DFT results

SiH4(ads) on Mo(110) with an initial acetylacetonate coverage of 1.7 per nm², 1.75 nm² cell, acac: acetylacetonate
functional: rev-vdW-DF2
remark: the layer rearranges into a higher form than its reference, and a lower one may exist; an adsorbed state may be short-lived; it may split as it lands; the search may have missed a lower arrangement of the layer
shortest bond from adsorbate Si to surface Mo: 2.50 Å
shortest bond from adsorbate H to surface Mo: 1.82 Å
longest Si-H bond length within the adsorbate: 1.77 Å